Computed values

ScCuSi2 (space group Cmcm) | DFT (r2SCAN) | 3d-projected local density of states at the Fermi level per eV per scandium atom: 0.39 | 3d-projected local density of states at the Fermi level per eV per copper atom: 0.049 | 3p-projected local density of states at the Fermi level per eV per silicon atom: 0.14
Na3PTe4 (space group I-43m) | r2SCAN+rVV10 | 3p-projected local density of states at the Fermi level per eV per phosphorus atom: 0.001 | 5s-projected local density of states at the Fermi level per eV per tellurium atom: 0.00 | 5p-projected local density of states at the Fermi level per eV per tellurium atom: 0.088